DFT results

According to PBEsol, SrSc2S4 (space group No. 97) (at the lattice parameters of SrAl2S4) has an electron band mass of 0.85 mₑ.
According to rMS-RPBEl, MgAg2ZrSe4 (space group I-4) has an electron band mass of 0.96 mₑ.
At the PBEsol level, Ba2SiSe2S2 (space group No. 11) shows an electron band mass of 0.50 mₑ.
At the SCAN+rVV10 level, Ca4AsSe2Cl (space group No. 139) (remark: doubtful) shows an electron band mass of 0.41 mₑ.
According to r2SCAN, Mg3TeSe2 (space group No. 71) (+1% equibiaxial strain in (010)) has an electron band mass of 0.27 mₑ.
According to r2SCAN, cadmium sulfide (CdS) (space group No. 119) (at the lattice parameters of MnS) has an electron band mass of 0.17 mₑ. As measured, unstrained CdS (phase not stated) has an electron mass of 0.21 m_e (weighted average over directions).
At the AK13 level, RaMnTeO6 (space group P312) (at 4 GPa) shows an electron band mass of 1.35 mₑ.
At the LDA level, ordered CaGe2Se1.5S1.5 (space group No. 10) shows an electron band mass of 0.20 mₑ.
At the rSCAN level, Li2MgSnSe4 (space group No. 82) shows an electron band mass of 0.34 mₑ.
According to r2SCAN+D3(BJ), C16H4F10N4 (space group P-1) (remark: doubtful) has an electron band mass of 3.40 mₑ.
At the HSE06 level, strontium metaniobate (SrNb2O6) (space group No. 162) (-2.4% equibiaxial strain in (0001)) shows an electron band mass of 1.33 mₑ.
According to MS-B86bl, BeZn3Se4 (space group No. 215) (ε_[001] = +1.5%, uniaxial) has an electron band mass of 0.15 mₑ.
At the BEEF-vdW level, CaSi4O4 (space group No. 141) shows an electron band mass of 1.27 mₑ.
According to HSE06, Al5PSb4 (space group R3m) (+1% biaxial strain in the (0001) plane) has an electron band mass of 0.17 mₑ.
At the optPBE-vdW level, ordered Cs2PdTe1.5Se0.5 (space group No. 36) (Cm site ordering, fraction of unlike pairs = 50%) shows an electron band mass of 0.68 mₑ.
At the r2SCAN+rVV10 level, Ba2ZnS3 (space group No. 62) shows an electron band mass of 0.56 mₑ.